DFT results

indium gallium oxide (amorphous, 1 In per 5 Ga), Ga atom (with a share of the trapped electrons; neighbours O at 1.90, 1.90 and 1.92 Å; nearest metal Ga at 2.56 Å; 1.35 Å from the defect) at an O vacancy (charge 0; the missing O was bonded to 4 Ga; nearest metals Ga at 1.3 Å, Ga at 1.6 Å, Ga at 2.3 Å, Ga at 2.3 Å and Ga at 3.4 Å) by r²SCAN ΔSCF (remark: not checked against measurements; a learned potential made the glass) => Ga 2p core-level shift (CLS) from the mean Ga binding energy in the pristine film -0.47 eV
surface decomposition of CH2CCHCCH2* to CH2CCHCCH* + H* on the Al termination of RuAl(100) by rev-vdW-DF2 (remark: not checked against measurements) => reaction energy with each species adsorbed separately 0.21 eV